{"formula": "diffusion of the pair of substitutional Ti and a vacancy on Si sites along the Σ11 (113)[1-10] symmetric tilt grain boundary in fluorite CoSi2", "xc": "DFT-PBEsol", "remark": "not checked against measurements", "segregation energy from the same defect in bulk CoSi2 (negative if bound) [eV]": -2.89}